First-principles data

At the revTPSS level, AcPt4Hg (space group F-43m, no. 216) shows a V/N of 19.0 A^3/atom.
At the G0W0 with the Bethe-Salpeter equation (from r²SCAN) level, Li3BiO4 (space group P2/c, no. 13) shows a lowest G₀W₀-BSE excitation energy at Q = 0 of 3.34 eV and a binding energy Eb of the lowest singlet exciton (G₀W₀ bands) of 0.51 eV.
According to r²SCAN+U, Mg5VO6(10-1) surface (space group C2/m, no. 12) has a specific surface energy of 1.14 J/m².
At the DFT-r2SCAN level, VNiGe(210) surface (space group Pnma, no. 62) shows a specific surface energy of 1.80 J/m².
At the DFT-r2SCAN level, Fe2Pt(110) surface (space group Fd-3m, no. 227) shows a work function of 4.28 eV.
According to an optimally tuned hybrid (PBE-based), Sn2SeS (space group P21/m) has a SR exact-exchange weight from optimal tuning of 24.1 % and a mean-square spread of the Wannier orbital chosen for optimal tuning of 3.10 Å².
At the DFT-r2SCAN level, Bi5Cu2O12 (space group C2/m, no. 12) shows a V/N of 13.4 A^3/atom.
At the DFT-r2SCAN level, Co2CuGe2 (space group P-6m2, no. 187) shows a V/N of 13.2 A^3/atom.
At the r²SCAN+U level, CoAl3O6 (space group R3, no. 146) shows a V/N of 8.5 A^3/atom.
At the r²SCAN+U+rVV10 level, Na2Cu5Si4O14 (space group P-1, no. 2) (remark: the magnetic order is undecided) shows a maximum on-site magnetic moment of 0.73 μB, a μ_0M_s of 0.12 T and an E(lowest non-FM order) − E(FM) of -7 meV per magnetic atom.
According to DFT-r2SCAN, Ca2Au4Ga3 (space group Cmce, no. 64) has a net spin moment of 0.00 Bohr magnetons per atom.
At the DFT-r2SCAN level, Zr3NbC4 (space group Pm-3m) shows a V/N of 12.6 A^3/atom.